Within r2SCAN, Pr<sub>3</sub>Tl<sub>5</sub> in Cmcm is found to have an energy of formation of -0.51 eV per atom.

LaRhGeSi<sub>2</sub> in I4mm was studied in r2SCAN, where its energy of formation equals -0.84 eV per atom.

Within r2SCAN, Zr<sub>2</sub>Cr<sub>3</sub>Si in Cmcm is found to have an energy of formation of -0.21 eV per atom.

Within r2SCAN+rVV10, Ba<sub>2</sub>Sr<sub>2</sub>Bi<sub>2</sub>O in I4/mmm is found to have an energy of formation of -1.78 eV per atom.

CsK<sub>2</sub>InP<sub>2</sub> in Ibam was studied in r2SCAN+rVV10, where its energy of formation equals -0.50 eV per atom.

Within r2SCAN+U, orthorhombic Tl<sub>2</sub>Ba<sub>2</sub>CuO<sub>6</sub> in Cmce is found to have an energy of formation of -1.67 eV per atom.

Within r2SCAN, Mg6Pd5Bi in Immm is found to have an energy of formation of -0.58 eV per atom.

Within r2SCAN+rVV10, CuReBr6 in C2/m is found to have an energy of formation of -0.38 eV per atom.